Calculated properties

At the r2SCAN+rVV10 level, the reaction O-H* + O-Ta(NMe2)4* → (O)2Ta(NMe2)3* + HNMe2 (later ligand exchange; following O-H* + Ta(NMe2)5 → O-Ta(NMe2)4* + HNMe2; the grafted Ta is bonded to one O of the surface) on a-SiO2 with 4.1 OH/nm² (surface cell area 1.45 nm²) (remark: this method missed its lab check on barriers; one patch of a glass that a learned potential made; the saddle may be that of another motion) shows an activation energy of 0.30 eV, a reverse activation barrier measured from the adsorbed final state of 1.05 eV and a ΔE‡_overall, largest rise from any state to a subsequent one, desorption step included of 0.89 eV.
According to HSE06-D3(BJ)//r2SCAN+rVV10, the reaction SiCl2* → SiCl* + Cl* (decomposition of an adsorbed fragment; the group's Cl moves to a surface Ge atom that is two bonds from its site) bridging the two atoms of one dimer (Ge and Ge) on otherwise clean Ge(001)-2×1 (2.56 nm² cell) (remark: r2SCAN+rVV10 missed its lab check on barriers) has an activation energy of 0.91 eV and a reverse reaction barrier of 0.56 eV.